DFT results

[hybrid DFT (HSE06)] ordered In0.5Al0.5P [P-4m2], Rh at the In position (Rh(In)), using elemental reference phases for the atomic chemical potentials (remark: a hybrid suits this metal reservoir poorly; not checked against measurements): formation energy (E_F = E_g/2) = 1.39 eV, equilibrium charge state for a mid-gap Fermi level = 0.00 e, ΔE_f(q = +2) with the Fermi energy at the VBM = 0.82 eV, ΔE_f(q = +1) with the Fermi energy at the VBM = 0.83 eV, ΔE_f(q = 0) with the Fermi energy at the VBM = 1.39 eV, ΔE_f(q = -1) with the Fermi energy at the VBM = 2.57 eV